Computed values

PET-OMAD-S (machine-learned potential) predicts that PbSnTeSe [No. 25] (-1% uniaxial strain along [100]) has an average volume per atom of 30 Å3/atom.

HSE06 hybrid DFT gives CoNiP [No. 129] (-1.5% biaxial strain in the (100) plane) a calculated energy gap of 0.0 eV.

r2SCAN meta-GGA gives Np2Pt2In [P4/mbm] (remark: not the ground state) a net magnetic moment μ of 1.5 μB per atom.

SevenNet-0 (machine-learned potential) gives CuAgHgSnTe4 [I-4] (+1.5% biaxial strain in the (001) plane) an average volume per atom of 33 Å3/atom.

MS1 gives IrSn2 [Fm-3m] (+0.75% biaxial strain in the (110) plane) an electronic density of states near the Fermi level (within about 0.2 eV) of 0.414 states/eV per atom, a Fermi-surface average of v<sub>F</sub> of 7.775 10⁵ m/s, a total energy per atom referenced to zero strain of 1.021 meV/atom and an average of the two in-plane principal stresses (tension taken as positive) of 1.303 GPa.

PET-OMAD-S (machine-learned potential) gives Sn2Zn2TeSSe2 [P3m1] (remark: doubtful: it includes the strain energy of another functional's geometry) an enthalpy of formation of -0.3 eV atom⁻¹.

DFT (PBEsol) gives Fe<sub>3</sub>CoN<sub>4</sub> [No. 215] (+1% biaxial strain in the (001) plane) an average volume per atom of 9 Å3/atom.

GFN1-xTB (tight binding) gives Ga<sub>6</sub>P<sub>4</sub>SbAs [No. 21] (on the lattice of In6P4SbAs) an incompressibility of 28 GPa.

Stillinger-Weber (force field) gives ordered Cd<sub>0.2</sub>Hg<sub>0.8</sub>S<sub>0.4</sub>Se<sub>0.6</sub> [No. 44] an incompressibility of 58 GPa.

HSE06 hybrid DFT predicts that CsHBr<sub>2</sub> [No. 140] (+1.5% shear strain between [110] and [001]) has an electron effective mass m* of 0.37 m₀.

DFT (PBEsol) predicts that BaSm2Se3 [P-3m1] has an electronic density of states near the Fermi level (within about 0.2 eV) of 3.326 states/eV per atom, a near-E<sub>F</sub> spin polarization of 96.12 % and a largest atomic spin magnetic moment of 5.647 μ_B.

r2SCAN meta-GGA predicts that Ta<sub>2</sub>W<sub>2</sub>Ru [No. 139] has an enthalpy of formation of -0.2 eV atom⁻¹.

r2SCAN meta-GGA predicts that Au<sub>8</sub>Ge [No. 139] has an arithmetic mean of the Voigt and Reuss shear moduli of 9.11 GPa, an E<sub>VRH</sub> of 26.74 GPa, an elastic stiffness c11 of 142.5 GPa, an elastic stiffness c12 of 136.4 GPa, an elastic stiffness c13 of 136.2 GPa and an elastic stiffness c33 of 150.8 GPa.

mBEEF predicts that Ni<sub>2</sub>CuAl [No. 123] has an average volume per atom of 11 Å3/atom.

r2SCAN meta-GGA predicts that HgIn<sub>7</sub> [No. 225] has a crystal density of 8.030 g cm⁻³, an avg. NN distance r<sub>NN</sub> of 3.324 Å, a lattice constant a of 9.401 Å and an average distance from the Hg site to its 12 nearest neighbors of 3.324 Å.

sX-LDA gives C<sub>6</sub>H<sub>8</sub>P<sub>8</sub>S<sub>8</sub> [No. 12] (at 3 GPa) a calculated energy gap of 0.0 eV.

r2SCAN meta-GGA gives MoIrAu [No. 11] a Debye temperature derived from elastic moduli of 295.0 K.

rev-vdW-DF2 predicts that AgAuI4 [C2/m] has an average volume per atom of 38 Å3/atom.

r2SCAN meta-GGA gives TaMnIr<sub>2</sub> [No. 47] (remark: not the ground state) an electronic density of states near the Fermi level (within about 0.4 eV) of 0.589 states/eV per atom, a near-E<sub>F</sub> spin polarization of 0.46 % and a largest atomic spin magnetic moment of 3.162 μ_B.

HSE06 hybrid DFT predicts that orthorhombic BeSiN<sub>2</sub> [No. 33] (-1.5% biaxial strain in the (001) plane) has a calculated energy gap of 6.4 eV.

HISS gives AgAuIn4 [Ama2] (remark: doubtful: it includes the strain energy of another functional's geometry) an energy difference ΔE with respect to the P-6m2 ordered configuration of -3.019 meV/atom.

TASK gives ordered Ga<sub>0.125</sub>Al<sub>0.875</sub>P<sub>0.25</sub>As<sub>0.75</sub> [No. 6] (-1% biaxial strain in the (100) plane) a hole conductivity effective mass (directional harmonic mean) of 0.326 m₀.

DFT (PBEsol) gives Cs<sub>2</sub>PoI<sub>6</sub> [No. 225] (+4.5% biaxial strain in the (110) plane, other dimensions held) an ε<sub>∞</sub> (isotropic average) of 4.737 and a directionally averaged long-wavelength refractive index of 2.176.

SCAN predicts that ordered Cs<sub>0.5</sub>K<sub>0.5</sub>HI<sub>2</sub> [No. 97] has an average volume per atom of 39 Å3/atom.

WC+SOC predicts that Cd4SSe3 [Pmm2] has a hole conductivity effective mass (directional harmonic mean) of 0.128 m₀.

MACE-MPA-0 (machine-learned potential) predicts that Cu2HgSiSeTe3 [Cm] (+3% biaxial strain in the (100) plane) has an average volume per atom of 29 Å3/atom.

DFT (PBEsol) predicts that ZnSn<sub>2</sub>Se<sub>3</sub> [No. 71] has an electronic density of states near the Fermi level (within about 0.2 eV) of 0.120 states/eV per atom.

DFT (PBEsol) predicts that Ta<sub>3</sub>WB<sub>3</sub> [No. 160] has an enthalpy of formation of -0.4 eV atom⁻¹.

PET-OMAD-S (machine-learned potential) predicts that NaGaS<sub>2</sub> [No. 122] (remark: without LO-TO splitting) has an ω<sub>max</sub>(Γ) of 366 cm-1.

DFT (PBEsol) predicts that Ag<sub>2</sub>ZnSiSe<sub>2</sub>Te<sub>2</sub> [No. 5] has an average volume per atom of 26 Å3/atom.

DFT (PBEsol) gives Fe<sub>3</sub>Co<sub>3</sub>Pt<sub>2</sub> [No. 99] (remark: doubtful) a magnetocrystalline anisotropy energy E<sub>MCA</sub> (positive favors an easy axis) of 0.061 meV/atom and a K<sub>u</sub> of 0.816 MJ/m³.

optB88-vdW gives La<sub>2</sub>Ni<sub>4</sub>CuSi<sub>3</sub> [No. 115] (-1.5% biaxial strain in the (110) plane, other dimensions held) an electronic density of states near the Fermi level (within about 0.2 eV) of 0.677 states/eV per atom.